Simulation summary

We ran PBE on Ag2CuIn (P4/mmm) (at 16 GPa) and found that its density of states within about 0.2 eV of the Fermi level is 0.265 states/eV per atom.